1. trigonal yttrium oxyfluoride, Fe on the Y site: r2SCAN Fe local moment for q = -2 (PAW sphere) 3.06 μB, Fe local moment for q = -3 (PAW sphere) 2.50 μB